Simulation summary

[LAK] Lu3Sc5Te (P-62m) (remark: doubtful: it includes the strain energy of another functional's geometry): mixing energy relative to Lu8Te and Sc8Te in the P-62m structure = 3.371 meV atom⁻¹